Simulation summary

Calculations on the reaction O-H* + Ru(tmm)(CO)3 → O-Ru(CO)3(tmm·H)* (Ru(tmm)(CO)3 = tricarbonyl(trimethylenemethane)ruthenium) at a full inhibitor layer of acetic acid (bound by AcOH + OH* → C2H3O2* + H2O; 5.4 per nm²), less one molecule per cell, on amorphous Al₂O₃ with 7.2 OH per 100 Å² of surface (cell footprint 1.11 nm²) with r2SCAN+rVV10 (remark: one patch of a glass that a learned potential made; the reference layer relaxed to a lower form; the slab has a lower form) yield a Bader charge on the reacting O atom in the transition state of -1.58 e, a Bader charge on the reacting H atom in the transition state of 0.25 e, a Bader charge on the reacting Ru atom in the transition state of 0.97 e and a Bader charge on the reacting C atom in the transition state of -0.20 e.
Calculations on the reaction O-SiMe3* + O → O-SiMe2(CH2)* + OH (hydrogen abstraction by a radical; following O-H* + SiMe3(NMe2) → O-SiMe3* + HNMe2; the grafted Si is bonded to one O of the surface) on α-cristobalite SiO₂(101) with single silanols (one OH per surface Si) at 4.9 per nm² (cell cross-section 1.63 nm² parallel to the surface) with HSE06-D3(BJ)//r2SCAN+rVV10 (remark: not checked against measurements) yield an energy of adsorption before reaction, with negative values for bound states of -0.01 eV, an energy of reaction between isolated reactants and isolated products of -0.02 eV, an E(separated products, best site found) − E(separated reactants) of -0.07 eV, a ΔE_rxn from the separated reactants to the adsorbed products, prior to desorption of -0.16 eV and an E_des of the gaseous product of 0.14 eV.